* ordered Cs<sub>0.6</sub>Na<sub>0.4</sub>Br [Cmmm]: DFT (r2SCAN) formation energy -1.9 eV/atom
* Ba<sub>2</sub>RaCl<sub>6</sub> [P-3m1]: r²SCAN+rVV10 magnetic moment 0.0 μB/atom